Computed values

compound; symmetry; case; method; remark; E_surf [J/m2]
intermetallic Zr2Ta2Rh (110) surface; No. 139; 4.7 Å thick layer; r²SCAN+D3(BJ)+SOC; -; 2.4
Ti5Se4 (titanium selenide); No. 87; (001)-oriented surface, 5.1 Å thick layer; HSE06 hybrid DFT; doubtful: it includes the strain energy of another functional's geometry; 1.2